1. bare WC(0001), ending in W, ordered monolayer of the amine C4H11N (R-NH2 → RNH2*, R = butyl), molecules packed at 4.55 per nm², 1 to a cell: optB88-vdW on rev-vdW-DF2 geometries (remark: not checked against measurements) reaction energy per molecule relative to the uncoated surface and gas-phase molecules (negative = favorable) -1.50 eV
2. pristine (1-102) face of the α polymorph of Al<sub>2</sub>O<sub>3</sub>, ordered monolayer of the thiol C18H38S (R-SH → RS* + H*, R = octadecyl, H* on a surface anion), molecules packed at 2.74 per nm², 2 to a cell: rev-vdW-DF2 (remark: not checked against measurements) reaction energy per molecule relative to the uncoated surface and gas-phase molecules (negative = favorable) -2.78 eV, grafting energy per unit area from the vapour onto the ungrafted surface (negative = favourable) -7.6 eV/nm²
3. clean rutile TiO<sub>2</sub>(110) slab, ordered monolayer of the thiol C11H25NS (R-SH → RS* + H*, R = 11-aminoundecyl, H* on a surface anion), molecules packed at 2.61 per nm², 1 to a cell: optB88-vdW on rev-vdW-DF2 geometries (remark: not checked against measurements; sensitive to the slab's thickness) reaction energy per molecule relative to the uncoated surface and gas-phase molecules (negative = favorable) -2.26 eV
4. 4H-SiC(0001) slab whose top Si atoms each carry one OH, ordered monolayer of the aminosilane C10H12F5NSi (O-H* + R-SiMe2(NMe2) → O-SiMe2R* + HNMe2, R = pentafluorophenyl), molecules packed at 2.04 per nm², 1 to a cell: optB88-vdW on rev-vdW-DF2 geometries (remark: not checked against measurements; on the hexagonally stacked one of this polytype's two terraces) reaction energy per molecule relative to the uncoated surface and gas-phase molecules (negative = favorable) -0.55 eV
5. bare RuAl(110), ordered monolayer of the amine C18H39N (R-NH2 → RNH2*, R = octadecyl), 3.19 molecules per nm², 2 per cell: rev-vdW-DF2 (remark: not checked against measurements; r2SCAN+rVV10's magnetism here may be an artefact) reaction energy per molecule relative to the uncoated surface and gas-phase molecules (negative = favorable) -2.62 eV, grafting energy per unit area from the vapour onto the ungrafted surface (negative = favourable) -8.3 eV/nm², bare-surface work function Φ<sub>0</sub> 4.96 eV
6. uncoated wurtzite-phase ZnO (10-10), ordered monolayer of the carboxylic acid C19H38O2 (R-COOH → RCOO* + H*, R = octadecyl, H* on a surface anion), molecules packed at 2.98 per nm², 1 to a cell: BEEF-vdW on rev-vdW-DF2 geometries (remark: not checked against measurements) reaction energy per molecule relative to the uncoated surface and gas-phase molecules (negative = favorable) -3.27 eV
7. pristine Ru(0001), ordered monolayer of the sulfonic acid C10H5F17O3S (R-SO3H → RSO3* + ½ H2, R = 1H,1H,2H,2H-perfluorodecyl), molecules packed at 2.27 per nm², 1 to a cell: rev-vdW-DF2 (remark: not checked against measurements) reaction energy per molecule relative to the uncoated surface and gas-phase molecules (negative = favorable) -2.23 eV, grafting energy per unit area from the vapour onto the ungrafted surface (negative = favourable) -5.1 eV/nm², bare-surface work function Φ<sub>0</sub> 5.34 eV
8. pristine Ni(111), ordered monolayer of the alkyne C10H18 (R-C≡CH → RCC* + ½ H2, R = octyl), molecules packed at 4.81 per nm², 1 to a cell: BEEF-vdW on rev-vdW-DF2 geometries (remark: not checked against measurements) reaction energy per molecule relative to the uncoated surface and gas-phase molecules (negative = favorable) -1.74 eV, bare-surface work function Φ<sub>0</sub> 5.27 eV